DFT results

Within HSE06 ΔSCF on r2SCAN+rVV10 geometries, a Hf atom (bonded to 4 N, and to 2 F of the surface) of intact adsorbed Hf(NMe2)4 on fluorinated monoclinic HfO2(-111) surface (18.3 F/nm²) (coverage 0.76 per nm²) (remark: its lab check passed, but had no case like this; the surface is metastable, as it has a lower form; its calibration, in a metal, may not carry over; a bond of the surface opens; less sure for a transition metal in a compound) is found to have an EB(Hf 4f7/2) (adsorbate-free surface E_vac = 0, calibrated to one experimental line) of 23.16 eV.